{"formula": "Sc2Nb3Ge3(011) surface", "sg": "Amm2", "xc": "r2SCAN meta-GGA", "surface energy σ [J/m2]": 1.92}
{"formula": "Sc4AgAlSi4", "sg": "P4/m", "case": "(120) surface", "xc": "r2SCAN meta-GGA", "surface energy σ [J/m2]": 1.45}
{"formula": "La16LuBi15O48", "sg": "R3", "xc": "B3LYP", "V/N [Å^3/atom]": 18.3}
{"formula": "Mg2TeSe", "sg": "R3m", "case": "Ge substitutional on Se", "xc": "the study of a defect (r²SCAN+rVV10, along one configuration coordinate)", "full width at half maximum of the defect emission at 300 K [eV]": 0.58, "total Huang-Rhys (HR) factor of the defect centre": 70.6}
{"formula": "BaAg6Sn2", "sg": "P4/mmm", "case": "neutral Sn vacancy, Sn-rich", "xc": "r²SCAN+rVV10", "defect formation energy [eV]": 1.49}
{"formula": "beta-lithium beryllium silicate", "xc": "GW (G₀W₀@r²SCAN)", "calculated band gap [eV]": 9.85}
{"formula": "LiNbO3-type magnesium metastannate", "xc": "DD-r²SCANH with spin-orbit coupling", "excess of the smallest direct bandgap over the fundamental bandgap at the DD-r2SCANH level [eV]": 0.12}
{"formula": "KCaAsTe3", "sg": "P21/c", "case": "(111) surface", "xc": "r²SCAN+rVV10", "surface energy σ [J/m2]": 0.31}
{"formula": "La12Y11ScO24(O2)12(001) surface", "sg": "Cm", "xc": "r2SCAN meta-GGA", "surface energy σ [J/m2]": 0.91}
{"formula": "Sc3Ge4", "sg": "Cmcm", "xc": "r²SCAN+rVV10", "bulk modulus B0 [GPa]": 93}
{"formula": "Ca3BN3(110) surface", "sg": "P4/mmm", "xc": "r2SCAN meta-GGA", "E_vac − E_VBM [eV]": 2.76}
{"formula": "LaGdO2(0001) surface", "sg": "R-3m", "case": "sites: 1", "xc": "the study of adsorption in the RPA (on RPBE's orbitals and r²SCAN's structures)", "CO adsorption energy (RPA) [eV]": -2.11}
{"formula": "La12TaSb3O28", "sg": "C2/m", "xc": "r²SCANh", "calculated band gap in the presence of spin-orbit coupling [eV]": 4.85, "density [g/cm^3]": 6.72, "energy above the convex hull of competing phases [meV atom⁻¹]": 0}
{"formula": "LiAl2Te3I(101) surface", "sg": "Cm", "xc": "r²SCAN+rVV10", "remark": "may be polar", "surface energy σ [J/m2]": 0.36}
{"formula": "CaW2O6", "sg": "Pnma", "xc": "HSE06 hybrid DFT", "formation energy from the elements [eV/atom]": -2.31}
{"formula": "Sr2Mn2O5", "sg": "Pbam", "xc": "r²SCAN+U", "net magnetic moment μ [μB per atom]": 0.00}
{"formula": "HgCd2S3(101) surface", "sg": "Cc", "xc": "HSE06, as a correction to r²SCAN+rVV10", "ionization energy I from DFT-HSE06 [eV]": 6.36, "depth of the HSE06 conduction band minimum below the vacuum level [eV]": 4.79}
{"formula": "InSn2Te3", "sg": "P-3m1", "xc": "r²SCAN+rVV10", "shear modulus μ [GPa]": 22, "Young's modulus E [GPa]": 58}
{"formula": "Ti2V4O9", "sg": "P-3c1", "xc": "r2SCAN meta-GGA", "interstitial lithium storage capacity [mAh/g]": 117}
{"formula": "Sr5B4TeO14", "sg": "P4/mnc", "xc": "HSE06 hybrid DFT", "formation energy from the elements [eV/atom]": -2.63}
{"formula": "Tl16Hg7NbTe16", "sg": "P1", "xc": "r²SCAN+rVV10", "bulk modulus B0 [GPa]": 23}
{"formula": "Zn2MnPd2O8", "sg": "C2/m", "xc": "r²SCAN+U", "V/N [Å^3/atom]": 10.9}
{"formula": "ScCrTeO6", "sg": "P321", "xc": "r2SCAN meta-GGA", "V/N [Å^3/atom]": 11.1}
{"formula": "InNbO4 (indium orthoniobate)", "sg": "C2/m", "xc": "r2SCAN meta-GGA", "self-trapped hole level depth [eV]": 1.76, "self-trapping energy for holes [eV]": 0.636}